At the rev-vdW-DF2//r²SCAN+rVV10 level, the etch step *MoBr2 + *Br → MoBr3(g) (the Mo is an adatom, and takes Br from the terrace) on Mo(110) with 0.9 Br/nm² on the terrace (1.12 nm² cell) (remark: not checked against measurements; other bonds change too) shows a ΔE_rxn before desorption of the products of 0.55 eV.
At the optB88-vdW//rev-vdW-DF2 level, the dissociation of SiH2OC(CF3)(CHC(CF3)(O))* into hfac* and SiH2* on the Ir(111) surface (hfac: hexafluoroacetylacetonate) (remark: not checked against measurements; a pose with a barely broken bond is lower) shows a ΔrE for separately adsorbed species of 0.30 eV.
At the optB88-vdW//rev-vdW-DF2 level, the reaction CHNH2* → NH2* + CH* on Ru(10-15) (remark: not checked against measurements) shows a ΔrE for separately adsorbed species of -1.14 eV.
At the rev-vdW-DF2 level, the surface reaction Al(C2H5)3Cl(ads) + Rh(CO)2(ads) → Al(C2H5)2Cl(ads) + Rh(C2H5)(CO)2(ads) on Al/Rh-terminated RhAl(110) (remark: this method puts whole depositions too far uphill) shows a ΔrE for separately adsorbed species of -0.61 eV.
At the optB88-vdW//r²SCAN+rVV10 level, the reaction [C5H7O2]* + WF6 → F* + [C5H7O2]WF5 at a full inhibitor layer of acetylacetone (enol) (bound by Hacac + NH2* → C5H7O2* + NH3; 3.4 per nm²), less one molecule per cell, on amorphous Si3N4 surface with 4.3 NH2 nm⁻² and 4.3 NH nm⁻² (1.16 nm² cell) (remark: not checked against measurements; its edge-sharing tetrahedra may be unusually reactive; one patch of a glass that a learned potential made; the slab has a lower form) shows a reaction energy to the adsorbed products, relative to the separated reactants of -0.12 eV and a net reaction energy with reactants and products at infinite separation of 0.02 eV.
At the r²SCAN on r²SCAN+rVV10 geometries level, the reaction Si-CH3 + HF → Si-F + CH4 of one molecule with one Si-CH3 bond in hydrogenated amorphous silicon carbide (SiC:H) with 42% H (modelled as Si40C44H60) (at one 1.89 Å bond picked for a low product, with the attacked Si bonded to 4 C, and the leaving C to 3 H and 1 Si at angles of 104°, 109° and 122° to the bond) (remark: the same calculation in r2SCAN+rVV10 missed its lab check on reaction energies; the glass is a bond-switching model) shows an overall reaction energy from the separated molecule and glass to the reacted glass and gaseous by-product (negative if exothermic) of -2.02 eV.
At the optB88-vdW//r²SCAN+rVV10 level, the reaction O-H* + Hf(OiPr)4 → O-Hf(OiPr)3* + iPrOH (Hf(OiPr)4 = tetraisopropoxohafnium) at a full inhibitor layer of acetic acid (bound by AcOH + OH* → C2H3O2* + H2O; 3.4 per nm²), less one molecule per cell, on OH-terminated amorphous SiO2 (4.1 OH nm⁻²) (1.45 nm² cell) (remark: not checked against measurements; one patch of a glass that a learned potential made; the separated products may be too high; the slab has a lower form) shows a net reaction energy with reactants and products at infinite separation of -1.16 eV.
At the optB88-vdW//rev-vdW-DF2 level, the bond-breaking step that turns adsorbed Al(C2H5)2F into adsorbed Al(C2H5)2 plus fluorine adatom on Al/Ni-terminated NiAl(110) (remark: this method puts whole depositions too far uphill) shows a ΔrE for separately adsorbed species of 0.62 eV.
At the rev-vdW-DF2 on r²SCAN+rVV10 geometries level, the reaction Si-O + HCl → Si-Cl + H-O of one molecule with one Si-O bond in amorphous Si2N2O (mean over 3 typical bonds) (remark: the same calculation in r2SCAN+rVV10 missed its lab check on reaction energies; a learned potential made the glass; many such bonds gave no path; at some sites the attacked bond doesn't fully break) shows an E(product) − E(empty glass) − E(free molecule) of 1.37 eV.
According to RPBE//rev-vdW-DF2, the reaction NH3* + O* → NH2* + OH* on Si-terminated PtSi(011) (axes b < a < c) (remark: not checked against measurements; the surface itself rearranges) has a ΔrE for separately adsorbed species of -1.12 eV.
According to HSE06-D3(BJ)//r²SCAN+rVV10, the reaction H* + H* → H2(g) (recombinative desorption) at two bonded surface atoms (Ga-H and N-H) on biaxially strained GaN(10-10) (+3.0% in plane, otherwise clean) (1.40 nm² cell) (remark: not checked against measurements) has a reaction energy ΔEr to the isolated products of 1.96 eV, an energy of reaction to the adsorbed products (desorption not included) of 1.80 eV and an E_des of the gaseous product of 0.16 eV.
According to RPBE//rev-vdW-DF2, the reaction MoOCl4* + SiH3* → MoOCl3* + SiH3Cl* on Mo/Si-terminated tetragonal MoSi2(110) (remark: this method puts whole depositions too far uphill) has a ΔrE for separately adsorbed species of -0.53 eV.
According to r²SCAN+rVV10//rev-vdW-DF2, adsorbed Nb(CH3)3Cl2 + adsorbed H → adsorbed Nb(CH3)3Cl + adsorbed HCl on Si-terminated NbSi2(10-12) (remark: this method puts whole depositions too far uphill) has a ΔrE for separately adsorbed species of 1.06 eV.
At the optB88-vdW//r²SCAN+rVV10 level, the reaction [S]* + AlMe2(OiPr) → Me* + [S]AlMe(OiPr)* (AlMe2(OiPr) = isopropoxodimethylaluminium) at a full inhibitor layer of butanethiol (bound by BuSH → C4H9* + S* + ½ H2; 2.7 per nm²) on W (110), bare (1.48 nm² cell) (remark: not checked against measurements; the separated products may be too high) shows a net reaction energy with reactants and products at infinite separation of 3.86 eV.
According to r²SCAN+rVV10//rev-vdW-DF2, the reaction H2* + Cl* → HCl* + H* on Si-terminated C54-TiSi2(111) (remark: not checked against measurements) has a ΔrE for separately adsorbed species of 0.55 eV.
According to HSE06-D3(BJ)//r²SCAN+rVV10, the etch step (*Ge)2(*GeH)GeH + CF3(g) → (*Ge)2(*GeH)Ge• + CHF3(g) (CF3• taking H) on germanium (100) surface in the 2×1 reconstruction with one hydrogen atom at each end of every dimer (1.28 nm² cell) (remark: not checked against measurements) has a reaction energy ΔEr (free reactants → free products) of -1.55 eV, a reaction energy from separated reactants to adsorbed products of -1.73 eV and a desorption energy of the gas-phase product of 0.18 eV.
According to r²SCAN+rVV10//rev-vdW-DF2, the reaction Rh(acac)* → Rh(CH3C(O)CHC(CH2)O)* + H* on Si-terminated MnP-type RhSi(011) (axes b < a < c) (acac: acetylacetonate) (remark: this method puts whole depositions too far uphill) has a ΔrE for separately adsorbed species of 0.53 eV.
According to HSE06-D3(BJ)//r²SCAN+rVV10, the reaction RuCpEt(CO)2 → Ru(C5H5)Et(CO)* + CO (RuCpEt(CO)2 = dicarbonyl(cyclopentadienyl)(ethyl)ruthenium) on H/Si(100)-(2×1) at one H per dimer atom (1.18 nm² cell) (remark: not checked against measurements) has a reaction energy to the adsorbed products, relative to the separated reactants of -0.02 eV, a net reaction energy with reactants and products at infinite separation of 0.16 eV and a product desorption energy of 0.18 eV.
At the RPBE//rev-vdW-DF2 level, the reaction CF2C(O)CCO* → CFC(O)CCO* + F* on Cu(111) (remark: not checked against measurements) shows a ΔrE for separately adsorbed species of -0.02 eV.
At the RPBE//rev-vdW-DF2 level, the dissociation of Al(CH3CH(CH2)CH3)2(Me-amd)* into Al(CH3CH(CH2)CH3)(Me-amd)* and CH3CH(CH2)CH3* on Al/Co-terminated CoAl(110) (Me-amd: N,N'-dimethylacetamidinate) (remark: this method puts whole depositions too far uphill; the program warned about an electronic state) shows a ΔrE for separately adsorbed species of -1.04 eV.
According to rev-vdW-DF2, the reaction Ni(Me-amd)2* → Ni(CH3NC(CH2)NCH3)(Me-amd)* + H* on Si-terminated NiSi2(111) (Me-amd: N,N'-dimethylacetamidinate) (remark: this method puts whole depositions too far uphill) has a ΔrE for separately adsorbed species of 0.14 eV.
According to rev-vdW-DF2//r²SCAN+rVV10, the reaction O-[C6H11]* + HfCl4 → O-HfCl3* + [C6H11]Cl at a full inhibitor layer of 3-hexyne (bound by hexyne + H* → C6H11*; 2.7 per nm²), less one molecule per cell, on OH-terminated amorphous TiO2 (4.1 OH nm⁻²) (1.46 nm² cell) (remark: not checked against measurements; one patch of a glass that a learned potential made; the separated products may be too high) has a net reaction energy with reactants and products at infinite separation of -0.09 eV.
According to rev-vdW-DF2//r²SCAN+rVV10, the reaction O-H* + Ru(EtCp)2 → O-Ru(EtCp)* + EtCpH (Ru(EtCp)2 = bis(ethylcyclopentadienyl)ruthenium) at a full inhibitor layer of (dimethylamino)trimethylsilane (bound by SiMe3(NMe2) + H* → SiC3H9* + C2H7N; 2.5 per nm²) on disordered RuO2 adlayer on Ru(0001) with surface OH coverage of 3.8 per nm² (model of native RuOx on Ru) (1.57 nm² cell) (remark: not checked against measurements; a surface atom is drawn up, over an unknown barrier; its electronic state is in doubt; one patch of a glass that a learned potential made) has a reaction energy to the adsorbed products, relative to the separated reactants of 2.07 eV and a net reaction energy with reactants and products at infinite separation of 2.05 eV.
At the rev-vdW-DF2 level, the reaction Ru(cyclo[C(CHCH3)CHCHCHCH])* → Ru* + cyclo[C(CHCH3)CHCHCHCH]* on Al-terminated RuAl(100) precovered with 7.4 Al per nm² (1.07 nm² cell) (remark: this method puts whole depositions too far uphill; an adsorbed state may be short-lived) shows a ΔrE for separately adsorbed species of 1.12 eV.
According to RPBE//rev-vdW-DF2, the reaction CCN* → C2* + N* on Rh(211) (remark: not checked against measurements) has a ΔrE for separately adsorbed species of -0.50 eV.
At the r²SCAN+rVV10//rev-vdW-DF2 level, the reaction HI* → H* + I* on Mo/N-terminated β-Mo2N(001) (remark: not checked against measurements) shows a ΔrE for separately adsorbed species of -2.51 eV.
At the HSE06-D3(BJ)//r²SCAN+rVV10 level, the reaction [C6H6N]* + MoCl5 → Cl* + [C6H6N]MoCl4 at a full inhibitor layer of aniline (bound by aniline + OH* → C6H6N* + H2O; 2.7 per nm²), less one molecule per cell, on native oxide of molybdenum, modeled as amorphous MoO3 with 4.1 OH per nm² (1.46 nm² cell) (remark: not checked against measurements; one patch of a glass that a learned potential made) shows a net reaction energy with reactants and products at infinite separation of 0.00 eV.
According to optB88-vdW//rev-vdW-DF2, cleavage of hydrogen from surface-bound CHCHC, with CCHC and H both staying adsorbed, on Al3Ti(110) terminated by aluminum (remark: not checked against measurements) has a ΔrE for separately adsorbed species of 0.20 eV.
According to optB88-vdW//rev-vdW-DF2, the reaction Sc(N(CH3)2)3* + H* → Sc(N(CH3)2)2* + HN(CH3)2* on Al/Sc-terminated Al3Sc(111) (remark: this method puts whole depositions too far uphill) has a ΔrE for separately adsorbed species of 0.39 eV.
According to RPBE//rev-vdW-DF2, the surface reaction AlBrCl3* → AlBrCl2* + Cl* on the Al-terminated γ-TiAl(110) surface (remark: this method puts whole depositions too far uphill) has a ΔrE for separately adsorbed species of -0.37 eV.
According to r²SCAN+rVV10//rev-vdW-DF2, the reaction IrF6* + AlCl2* → IrF5* + AlCl2F* on Al/Ir-terminated IrAl(110) (remark: this method puts whole depositions too far uphill; the surface itself rearranges) has a ΔrE for separately adsorbed species of -2.80 eV.